First-principles data

Al₃AgLa₂ [#8] by r2SCAN → formation energy from the elements -0.5 eV atom⁻¹
filled skutterudite Os₄PrP₁₂ by r2SCAN → optical reflectivity R at 450 nm 42 %, optical reflectivity R at 550 nm 41 %, optical reflectivity R at 633 nm 45 %, optical reflectivity R at 650 nm 46 %
LaZrRh2 [P4/mmm] by r2SCAN → Bader volume averaged over La sites 21.2 Å^3, Bader volume averaged over Zr sites 13.2 Å^3, Bader volume averaged over Rh sites 23.1 Å^3
Ca2AlSi3 [Imm2] by r2SCAN → hyperbolic bandwidth 0.08 eV, average interband ε₂ between 800 and 2500 nm 24
Ir₃SnBa₂O₁₂ [#5] by r2SCAN → net magnetization 0.0 μB per atom
Al₂CuW [#65] by r2SCAN → formation energy from the elements -0.1 eV atom⁻¹
filled skutterudite SnCo₄Sb₁₂ by r2SCAN → formation energy from the elements 0.0 eV atom⁻¹
La10GaSi5 [C2] by r2SCAN → atomic volume 29 Å^3/atom